hexagonal KYO₂ (#194) by DFT (r2SCAN) → computed band gap 4.69 eV
RbK2(TeO3)F (Cm) by hybrid DFT (HSE06) → computed band gap 5.18 eV
zavaritskite (BiOF) by G0W0 with spin-orbit coupling → computed band gap 4.54 eV [measured: band gap 3.6 eV (approximate value)]
orthorhombic Si(OH)F₃ (#20) by r²SCAN+rVV10 → computed band gap 7.55 eV
orthorhombic VRuAs (#62) by hybrid DFT (HSE06) → computed band gap 0.00 eV
half-Heusler ScPtBi by r²SCAN+rVV10 → computed band gap 0.00 eV
Cs2CaSiO4 (Pnma) by DD-r²SCANH with spin-orbit coupling → computed band gap 7.34 eV
SrMgTaN3 (Cc) by DD-r²SCANH with spin-orbit coupling → computed band gap 4.61 eV